| compound | space group | functional | calculated electronic band gap [eV] |
|---|---|---|---|
| SnWO5 | Pmn2_1 | WC | 0.72 |